Simulation summary

[r2SCAN+rVV10] C15H19IN2O4S2 in P1, no. 1: nearest neighbours (C–S) = 1.68 Å, nearest neighbours (H–I) = 2.59 Å
[r2SCAN+U] ZnFeO(AsO4) in P212121, no. 19: field gradient Vzz (Zn) = -12.3 ×10²¹ V/m², field gradient's asymmetry (Zn) = 0.47, quadrupole coupling size (Zn) = 36.2 MHz, highest NQR line (Zn) = 10.5 MHz, field gradient Vzz (Fe) = -12.8 ×10²¹ V/m², field gradient's asymmetry (Fe) = 0.09
[r2SCAN+rVV10] FeVTe4 in Pmn21, no. 31: states at the Fermi level = 0.38 per eV per atom
[r2SCAN] NpHS in P-6m2, no. 187: quadrupole coupling size (S) = 2.51 MHz, highest NQR line (S) = 1.26 MHz
[r2SCAN+rVV10] CH6N6O5 in P-1, no. 2: distance to the next valence band = 0.01 eV
[r2SCAN] LaYGe3 in Cmcm: unscreened plasma energy of free electrons = 3.03 eV, least unscreened plasma energy over polarisations = 2.52 eV, lowest plasmon = 14.24 eV, plasmonic quality −ε1/ε2 at 633 nm = 0.12, sunlight absorbed by an opaque piece = 45 %, daylight through a 10 nm film = 29 %
[r2SCAN+rVV10] NaAg5Br8 in I-4, no. 82: electrons per atom (filled shells, Ag 4d) = 9.8, band centre from the Fermi level (filled shells, Ag 4d) = -2.87 eV, electrons per atom (filled shells, Br 4p) = 5.5, band centre from the Fermi level (filled shells, Br 4p) = -2.48 eV
[r2SCAN+rVV10] In2Te3 in C2/m, no. 12: elastic constant (C44) = 0.9 GPa, elastic constant (C55) = 5.0 GPa, elastic constant (C66) = 6.6 GPa, elastic constant (C15) = 1.5 GPa, elastic constant (C25) = 1.5 GPa, elastic constant (C35) = -2.1 GPa